Computed values

Task: estimate the HISS result for a C dangling bond (backed by three C, a C on a Si site of the top layer) with P in place of the C near the interface of SiO2 on the polar faces of 4H-SiC (model 4) (1.1 Å into the 4H-SiC from interface 1, the Si face, (0001), of 4H-SiC against SiO2) (remark: one site in one model; not checked against measurements).
Answer: passivation reaction energy (negative if exothermic) exchanging atoms with black P and graphite (Fermi level at mid-gap of 4H-SiC) -2.99 eV